Calculations on La1 Ru2 Si2 (space group I4/mmm) with r2SCAN meta-GGA yield an energy of decomposition with release of solid lanthanum of 2.08 eV per La atom.